Calculated properties

| Crystal | System | Functional | Remark | Activation barrier from the separately adsorbed reactants [eV] |
|---|---|---|---|---|
| reaction Ru(acac)* + O* → Ru* + CH3C(O)2CHC(CH3)O* on Ru(0001) | acac: acetylacetonate | r²SCAN+rVV10//rev-vdW-DF2 | the same calculation in rev-vdW-DF2 missed its lab check; the saddle is only one stage's, and another may be higher; DFT didn't follow the whole path | 1.74 |